Calculated properties

With r2SCAN+SOC, we obtain for Ti₄AuIn₃ in #123 a density of states N(E) averaged over approximately E_F ± 0.4 eV of 0.859 states/eV per atom.
With PBEsol+D3(BJ), we obtain for MgBeC in F-43m a calculated E_g of 0.86 eV.
Calculations on a Sb-on-Ge substitution (Sb_Ge) in SrMgGe in #62 (1/8 substitution) with hybrid DFT (HSE06) (remark: doubtful: it includes the strain energy of another functional's geometry) yield a substitution energy E_sub of -0.49 eV.
Calculations on a film with its surfaces parallel to the (110) planes of InSb (approx. thickness 8 Å, P instead of the outermost Sb) with DFT (r2SCAN) yield an E_vac − E_F of 4.95 eV.